Calculated properties

Crystal, Symmetry, Case, Functional, Surface energy [J/m²]
MgBa2H6, Fm-3m, "(111) surface plane, film 18.4 angstroms in thickness", hybrid DFT (HSE06), 0.27